Calculated properties

V₂Co₃Cu (space group Amm2); SOGGA11; density of states within about 0.2 eV of the Fermi level: 0.887 states/eV per atom; spin polarisation near the Fermi level: -34.52 %; largest spin moment on one atom: 1.010 μB
ordered SnS₀.₄Se₀.₄Te₀.₂ (space group R3m), +1.6% biaxial strain in the (10-10) plane, other dimensions held; DFT-r2SCAN; energy relative to the unstrained cell: 3.317 meV/atom; mean in-plane stress, positive in tension: 1.164 GPa
Y₂C₃N₆ (space group C2/m), +2.4% biaxial strain in the (001) plane; DFT-r2SCAN; longest distance from C to its first shell of neighbours: 1.242 Å; strain normal to the (001) plane: -0.812 %
MnF3 (space group C2/c), spins up-up-down-down; DFT-PBEsol; largest spin moment on one atom: 3.598 μB; energy relative to the parallel start: 73.20 meV per Mn atom; vs measured: MnF3 (monoclinic, C2/c): ordered moment = 4 μB (for Mn, 4.2 K)